With HSE06 ΔSCF on r2SCAN+rVV10 geometries, we obtain for a C atom (bonded to 2 C and N) of intact adsorbed aniline on hydroxylated monoclinic HfO2(-111), with 2.3 terminal OH, 2.3 bridging OH and 2.3 H2O per nm² (coverage 0.76 per nm²) (remark: not checked against measurements) a C 1s CLS (ref. C bonded to N and 2 C in gaseous aniline) of -0.30 eV.

Calculations on the gas-phase protonolysis TS for TiFI₃ + HF → TiF₂I₂ + HI (singlet path) with ωB97X-D3(BJ) yield an interatomic distance R(H-I) of the incipient bond of 1.81 Å and a Mayer bond order of the developing hydrogen–iodine bond of 0.58.

With ωB97M-V//ωB97X-D3(BJ), we obtain for gaseous NbCl5(SMe2) (name: pentachloro(dimethyl sulfide)niobium) (remark: not checked against measurements; DFT may falsely share the charge between the ion's pieces) an adiabatic ionization energy (AIE) with the cation as a loose complex of fragments of 8.83 eV.

Calculations on an O vacancy with added 2 F near the interface of SiO2 on relaxed Si0.25Ge0.75(001) (0.0 Å into the amorphous SiO2 from interface 1) with HSE06 (remark: one site in one model; not checked against measurements) yield an E_pass (vs. F₂ molecules, E_F at Si₀.₂₅Ge₀.₇₅ midgap, exothermic if negative) of -8.11 eV and a passivation reaction energy (negative if exothermic) from 2 HF, releasing H2 (Fermi level at mid-gap of Si0.25Ge0.75) of -2.30 eV.

Calculations on Sc on Si's site at the C core of the basal 90° Shockley partial in SiC [P63mc] (4H polytype, Burgers vector 1/3⟨1-100⟩, line along ⟨11-20⟩, glide plane (0001), core structure: glide set, with the single-period reconstruction, one defect per 12.3 Å of line) with r²SCAN (remark: this method missed its lab check in Si) yield a dislocation binding energy of the defect with charge -1, positive if attractive of 1.17 eV and a dislocation binding energy of the defect with charge 0, positive if attractive of 1.92 eV.

Calculations on the reaction SiH3N(C(CH3)(NCH(CH3)2))(CH(CH3)2)* → SiH2N(C(CH3)(NCH(CH3)2))(CH(CH3)2)* + H* on Si-terminated CoSi2(111) with harmonic transition-state theory on optB88-vdW//rev-vdW-DF2 (remark: the same calculation in rev-vdW-DF2 missed its lab check on barriers; a lower, chelated state may have been missed) yield a log10 of the forward rate coefficient in s⁻¹ at 200 °C of 6.3, a log10 of the forward rate coefficient in s⁻¹ at 300 °C of 7.3 and a log10 of the forward rate coefficient in s⁻¹ at 400 °C of 8.0.

With PBEsol ΔSCF on r2SCAN+rVV10 geometries, we obtain for a C atom (bonded to 3 H and C) of intact adsorbed EtOH on clean Si(111)(2×2), adatom–rest-atom model (coverage 0.65 per nm²) (remark: not checked against measurements; the real surface's full reconstruction is left out) a ΔE_B(C 1s) vs. CH3CH2OH(g) (C atom bonded to 3 H atoms and to C) of -0.17 eV.

Calculations on the reaction CO* → C* + O* on Al/Cu-terminated θ-CuAl2(101) with RPBE//rev-vdW-DF2 yield an E_a from the adsorbed reactant of 0.67 eV and a transition-state energy referenced to the vapour-phase reactant of 0.61 eV.

With LAK on r2SCAN geometries, we obtain for an O atom (bonded to 1 In and 2 Ga at 1.86 to 2.12 Å) in amorphous mixed oxide of indium, gallium and zinc in the atomic proportions 1:4:1 (defect-free, quenched sample 8) (remark: such values missed their lab check; a learned potential made the glass) a C_Q (e²qQ/h) of ¹⁷O of 5.95 MHz.

Calculations on an O atom (bonded to 3 In; 3.22 Å from the defect) at an O vacancy holding two H (charge +2; as one H on metal and a hydroxyl; the missing O was bonded to 2 In and 1 Zn; nearest metals Zn at 1.8 Å, In at 2.2 Å, In at 2.5 Å, In at 3.4 Å and In at 3.4 Å) in a-In-Zn-O (cation ratio In:Zn = 5:1) with HSE06 on r2SCAN geometries (remark: such values missed their lab check; a learned potential made the glass) yield a C_Q (e²qQ/h) of ¹⁷O of 5.72 MHz.

With rev-vdW-DF2, we obtain for Rh(EtCp)(chd) adsorbed on Rh(211) precovered with 7.9 O per nm² (1.78 nm² cell, chd: 1,3-cyclohexadiene) (remark: this method missed its lab check on clean surfaces; the layer rearranges into a higher form than its reference, and a lower one may exist; an adsorbate's ring lies on the surface, and has nearly left its metal) an adsorption energy, with more negative values meaning stronger binding of -1.32 eV and a coverage-induced change in adsorption energy from the clean surface (positive if weaker) of 2.31 eV.

Calculations on phosphorus-site carbon adjacent to phosphorus on the indium site (CP–PIn) in cubic indium phosphide [F-43m] (charge 0, spin 1/2, about Cs symmetry, nucleus: C with 1 P at 1.79 Å and 3 In at 2.32 to 2.35 Å, part of the defect, 3.82 Å from the atom with the most spin) with r2SCAN on HSE06 geometries yield a spin density integrated over the atom's Voronoi cell of 0.055 electrons.